With LAK on r2SCAN geometries, we obtain for an O atom (bonded to 1 Ga and 3 Zn at 1.85 to 2.09 Å) in a-InGaZnO4 obtained at a quenching rate of 3 K ps⁻¹ (melt-quench model no. 4, without defects) (remark: such values missed their lab check; a learned potential made the glass) a ¹⁷O quadrupolar coupling constant C_Q of -3.01 MHz.
Calculations on an O atom (bonded to 2 In and 2 Zn; 3.51 Å from the defect) at an O vacancy (charge +2; the missing O was bonded to 1 In and 3 Zn; nearest metals Zn at 2.4 Å, Zn at 2.4 Å, Zn at 2.4 Å, In at 2.6 Å and Zn at 3.1 Å) in amorphous In-Ga-Zn oxide (In:Ga:Zn = 1:1:4) with DFT (r2SCAN) (remark: such values missed their lab check; a learned potential made the glass; includes a lasting rearrangement of the glass) yield a ¹⁷O quadrupolar coupling constant C_Q of 0.99 MHz and an asymmetry parameter of the nuclear quadrupole interaction of 0.83.
With HSE06 on r2SCAN geometries, we obtain for an O atom (bonded to 1 In, 1 Ga and 2 Zn at 1.88 to 2.25 Å) in non-crystalline In–Ga–Zn oxide with [In]:[Ga]:[Zn] = 2:1:1 (melt-quench model no. 3, without defects) (remark: such values missed their lab check; a learned potential made the glass; the sign means little, as η is near 1) a ¹⁷O quadrupolar coupling constant C_Q of -2.61 MHz.